Computed values

DFT-PBEsol run on Ta2F [Fmmm], S substituting for F, 1 in 12 finished: density of states N(E) averaged over approximately EF ± 0.4 eV = 0.658 states/eV per atom
PBE+D3 run on In2NP [R3m], S substituting for N, 1 in 7 finished: density of states N(E) averaged over approximately EF ± 0.4 eV = 0.088 states/eV per atom